Computed values

* FeRuRh6 (space group P4/mmm): r2SCAN iron 3d occupation number per atom 6.4, occupied Fe 3d band center relative to the Fermi level -3.67 eV, ruthenium 4d occupation number per atom 7.1, occupied Ru 4d band center relative to the Fermi level -3.17 eV, rhodium 4d occupation number per atom 8.2, occupied Rh 4d band center relative to the Fermi level -3.11 eV
* tetragonal Hf₂ZrMn (space group P4/mmm, tetragonal): r2SCAN hafnium 5d occupation number per atom 3.1, occupied Hf 5d band center relative to the Fermi level -1.61 eV, zirconium 4d occupation number per atom 3.1, occupied Zr 4d band center relative to the Fermi level -1.40 eV, manganese 3d occupation number per atom 5.6, occupied Mn 3d band center relative to the Fermi level -2.65 eV
* CeNiSnH (space group Pnma): r2SCAN tin 5s occupation number per atom 1.4, occupied Sn 5s band center relative to the Fermi level -7.65 eV, tin 5p occupation number per atom 2.8, occupied Sn 5p band center relative to the Fermi level -2.58 eV, hydrogen 1s occupation number per atom 1.1, occupied H 1s band center relative to the Fermi level -5.58 eV
* tetragonal BaPt₄Ge₄ (space group I4/m, tetragonal): r2SCAN germanium 4p occupation number per atom 2.8, occupied Ge 4p band center relative to the Fermi level -4.46 eV
* hexagonal LaPd₄In₆ (space group P6̄m2, hexagonal): r2SCAN indium 5s occupation number per atom 1.1, occupied In 5s band center relative to the Fermi level -5.78 eV, indium 5p occupation number per atom 2.0, occupied In 5p band center relative to the Fermi level -3.31 eV
* trigonal Ba₂SrBi₂ (space group P3̄m1, trigonal): r²SCAN+rVV10 barium 5p occupation number per atom 6.0, barium 5p band centre (filled states only, valence band top at zero) -13.91 eV, bismuth 6s occupation number per atom 1.8, bismuth 6s band centre (filled states only, valence band top at zero) -9.86 eV, bismuth 6p occupation number per atom 4.9, bismuth 6p band centre (filled states only, valence band top at zero) -1.38 eV
* monoclinic Ag₃Sc₂GeSe₆ (space group C2/m, monoclinic): r2SCAN selenium 4p occupation number per atom 4.7, occupied Se 4p band center relative to the Fermi level -2.91 eV
* trigonal CrAmTeO₆ (space group P3̄1c, trigonal): r²SCAN+U chromium 3d occupation number per atom 4.1, chromium 3d band centre (filled states only, valence band top at zero) -2.94 eV, americium 6d occupation number per atom 1.0, americium 6d band centre (filled states only, valence band top at zero) -4.83 eV, americium 5f occupation number per atom 6.2, americium 5f band centre (filled states only, valence band top at zero) -0.65 eV
* rhombohedral Hf₂AuP (space group R3̄m, rhombohedral): r2SCAN hafnium 5d occupation number per atom 3.1, occupied Hf 5d band center relative to the Fermi level -3.07 eV, gold 5d occupation number per atom 9.5, occupied Au 5d band center relative to the Fermi level -5.17 eV, phosphorus 3p occupation number per atom 3.7, occupied P 3p band center relative to the Fermi level -4.49 eV
* rhombohedral Sc₄PdZn₂Ga (space group R3̄m, rhombohedral): r2SCAN scandium 3d occupation number per atom 2.0, occupied Sc 3d band center relative to the Fermi level -1.85 eV, palladium 4d occupation number per atom 9.3, occupied Pd 4d band center relative to the Fermi level -3.64 eV, zinc 3d occupation number per atom 9.9, occupied Zn 3d band center relative to the Fermi level -7.40 eV
* orthorhombic Cs₁₀AlO₅ (space group Pnnm, orthorhombic): r²SCAN+rVV10 cesium 5p occupation number per atom 5.9, occupied Cs 5p band center relative to the Fermi level -10.22 eV, aluminum 3p occupation number per atom 0.7, occupied Al 3p band center relative to the Fermi level -3.96 eV, oxygen 2p occupation number per atom 5.4, occupied O 2p band center relative to the Fermi level -2.56 eV
* cubic NbCo₄Cu (space group F4̄3m, cubic): r2SCAN niobium 4d occupation number per atom 4.5, occupied Nb 4d band center relative to the Fermi level -2.98 eV, cobalt 3d occupation number per atom 7.8, occupied Co 3d band center relative to the Fermi level -2.92 eV, copper 3d occupation number per atom 9.7, occupied Cu 3d band center relative to the Fermi level -3.11 eV
* tetragonal Sc₂CoRu₅B₂ (space group P4/mbm, tetragonal): r2SCAN boron 2p occupation number per atom 2.4, occupied B 2p band center relative to the Fermi level -3.97 eV
* tetragonal VMnRh₄Ga₂ (space group P4/mmm, tetragonal): r2SCAN vanadium 3d occupation number per atom 3.7, occupied V 3d band center relative to the Fermi level -2.39 eV, manganese 3d occupation number per atom 5.5, occupied Mn 3d band center relative to the Fermi level -2.91 eV, rhodium 4d occupation number per atom 8.4, occupied Rh 4d band center relative to the Fermi level -3.13 eV
* tetragonal Pd₅Cu₄In (space group P4/mmm, tetragonal): r2SCAN palladium 4d occupation number per atom 9.5, occupied Pd 4d band center relative to the Fermi level -2.80 eV, copper 3d occupation number per atom 9.8, occupied Cu 3d band center relative to the Fermi level -2.07 eV, indium 5s occupation number per atom 1.0, occupied In 5s band center relative to the Fermi level -6.92 eV
* hexagonal CsGdTeSe (space group P6₃mc, hexagonal): r²SCAN+rVV10 cesium 5p occupation number per atom 6.0, cesium 5p band centre (filled states only, valence band top at zero) -8.63 eV, gadolinium 5d occupation number per atom 1.8, gadolinium 4f occupation number per atom 7.1, gadolinium 4f band centre (filled states only, valence band top at zero) -4.85 eV, tellurium 5s occupation number per atom 1.7